Computed values

1. clean wz-ZnO(10-10) surface, ordered monolayer of the carboxylic acid C7H6O2 (R-COOH → RCOO* + H*, R = phenyl, H* on a surface anion), Γ = 3.98 molecules nm⁻², 2/cell: rev-vdW-DF2 mean number of adsorbate–substrate bonds 1.5 per molecule, average distance from the adsorbate's O to the surface Zn atoms it is bonded to 1.97 Å